Calculated properties

crystal  space group  system  functional  remark  result  experiment
LuGaO3  P63/mmc, hexagonal  -1.6% biaxial strain in the (11-20) plane  PBE  -  lattice constant a 3.431 Å; lattice constant c 11.53 Å; density 8.136 g/cm³; mean distance to the nearest neighbour 1.984 Å; shortest distance from Lu to its first shell of neighbours 2.207 Å; longest distance from Lu to its first shell of neighbours 2.230 Å  unstrained LuGaO3 (phase not stated): density = 8.8 g/cm³
WMo2VTe8  Pmm2, orthorhombic  -  rev-vdW-DF2  doubtful  density of states within about 0.4 eV of the Fermi level 0.322 states/eV per atom  -
In2PAs  P-4m2, tetragonal  -1% uniaxial strain along [001]  PBE  -  calculated band gap 0.15 eV  -
TiIr3O8  P2/m, monoclinic  +3% uniaxial strain along [001], other dimensions held  vdW-DF2  -  calculated band gap 0.00 eV  -